r2SCAN meta-GGA predicts that Sn4SrSeS4 [Imm2] has a highest Γ-point phonon frequency of the simulation cell of 236.7 cm-1. r2SCAN meta-GGA predicts that Hf4TeSe3 [C2] has a highest Γ-point phonon frequency of the simulation cell of 228.2 cm-1 and a mixing energy relative to HfSe and HfTe in the I41md structure of 42.54 meV/atom. r2SCAN meta-GGA gives Mg5CdHfO8 [Immm] a highest Γ-point phonon frequency of the simulation cell of 672.2 cm-1 and a mixing energy relative to Mg6HfO8 and Cd6HfO8 in the Fm-3m structure of 33.10 meV/atom. PET-OMAD-S (machine-learned potential) predicts that Ba3Te [C2/m] has a highest Γ-point phonon frequency of the simulation cell of 113.8 cm-1.